Computed values

[r2SCAN+rVV10] one Li atom on free-standing pristine monolayer 1H-WSe2, at 6% biaxial tension, where it lands (remark: this method missed its lab check): distance from the sheet's mid-plane = 3.02 Å
[rev-vdW-DF2 on r2SCAN+rVV10 geometries] ZrO2 (amorphous), reaction Zr-O + H2S → Zr-SH + H-O of one molecule with one Zr-O bond, attack on Zr bonded to 6 O, cleaving one typical 2.04 Å bond to O that links 3 Zr, at 106° and 142° to that bond (remark: barely checked against measurements; a learned potential made the glass; other bonds change too; probably about 0.2 eV too low, to judge by coupled cluster on molecules; the search is unsure in glasses with a metal; the attacked bond doesn't fully break): transition-state energy (relative to the free gas and the empty glass) = 2.83 eV, activation barrier (from the molecule's lowest state beside the bond) = 0.68 eV
[rev-vdW-DF2] CH3NCH adsorbed on the Al/Cu-terminated (001) surface of η2-CuAl, indexed with b < c < a: shortest bond from adsorbate C to surface Al = 2.03 Å, shortest bond from adsorbate N to surface Al = 1.99 Å, longest C-H bond length within the adsorbate = 1.11 Å, longest C-N bond length within the adsorbate = 1.47 Å
[collision-limit rate theory on r2SCAN-D4//ωB97X-D3(BJ)] gas-phase ligand-exchange reaction HfH3Cl + AlH3 → HfH4 + AlH2Cl (remark: not checked against measurements; no saddle was found, and the real rate may be far lower; the pair may be trapped as a complex): log10 of an upper bound on the rate constant in cm³ molecule⁻¹ s⁻¹ (100 °C, high-pressure limit) = -18.4, log10 of an upper bound on the rate constant in cm³ molecule⁻¹ s⁻¹ (200 °C, high-pressure limit) = -16.5, log10 of an upper bound on the rate constant in cm³ molecule⁻¹ s⁻¹ (300 °C, high-pressure limit) = -15.2, log10 of an upper bound on the rate constant in cm³ molecule⁻¹ s⁻¹ (400 °C, high-pressure limit) = -14.3
[DD-PBE0 on r2SCAN geometries] Mo_i in amorphous Y2Si2O7, net charge 0, mean of the cells (remark: not checked against measurements; a learned potential made the glass; a lower path may be missing): barrier to migrate 10 Å from its lowest site = 3.17 eV
[ωB97M-V/SMD//B3LYP-D4] aqueous cleavage of the Ge-Si bond of Ge(OH)2-Si on an edge of a ten-atom cage cut from silicon and capped with H, as on a (100) face, with Si elsewhere (a cluster model of SiGe) by HF, 3 additional explicit water molecules, 1 M etchant, associative mechanism (remark: this method missed its lab check): Gibbs energy of the reactant complex relative to the separated reactants (25 °C) = 13.5 kJ/mol, Gibbs energy of the first transition state relative to the separated reactants (Ge-F forms, 25 °C) = 60.5 kJ/mol, Gibbs energy of the first intermediate relative to the separated reactants (adduct, 25 °C) = 53.9 kJ/mol, Gibbs energy of the second intermediate relative to the separated reactants (with the bond broken and a new group on the center, 25 °C) = 121.6 kJ/mol, Gibbs energy of the third transition state relative to the separated reactants (2 H transfers, 25 °C) = 128.7 kJ/mol, Gibbs energy of the product complex relative to the separated reactants (25 °C) = -3.4 kJ/mol
[r2SCAN on r2SCAN+rVV10 geometries] bare Cu(100), O atom (bonded to N, and to Cu of the surface) of intact adsorbed N2O, coverage 0.99 per nm² (remark: at best metastable, as a reacted form is lower): Bader charge of O (ground state) = -0.64 e, Bader charge of O (with the core hole, counting its charge) = -0.46 e, adsorbate's gain of Bader electrons with the core hole (which overstates the charge transfer) = 0.73
[rev-vdW-DF2] Ti(CH3CH(CH3)O)4 adsorbed on Si/Ti-terminated Ti5Si3(0001): zero-point energy change on adsorption = 0.05 eV, net Bader charge on the adsorbate = -0.74 e, work function change on adsorption (one adsorbate per 1.44 nm²) = -1.27 eV, highest harmonic wavenumber of the adsorbate = 3037 cm-1